scalar-relativistic r2SCAN run on isolated system of one neutral copper atom and one neutral cadmium atom, lowest electronic state found finished: ΔE from the lowest to the next-lowest electronic configuration found at R = 0.4 Å = 0.18 eV, ΔE from the lowest to the next-lowest electronic configuration found at R = 0.45 Å = 0.27 eV, ΔE from the lowest to the next-lowest electronic configuration found at R = 0.5 Å = 0.02 eV, ΔE from the lowest to the next-lowest electronic configuration found at R = 0.7 Å = 0.73 eV, ΔE from the lowest to the next-lowest electronic configuration found at R = 0.8 Å = 0.14 eV, ΔE from the lowest to the next-lowest electronic configuration found at R = 0.9 Å = 0.70 eV